* rutile SnO2 in P42/mnm, In on Sn's site next to interstitial H, charge +1, spin 1/2, about C1 symmetry, nucleus: Sn with 6 O at 2.01 to 2.18 Å, 2.18 Å from the atom with the most spin: DD-PBE0 on HSE06 geometries (remark: the isotropic part lacks core polarization) isotropic ¹¹⁹Sn hyperfine coupling a 107 MHz, axial ¹¹⁹Sn hyperfine coupling b (A∥ = a + 2b) 5.54 MHz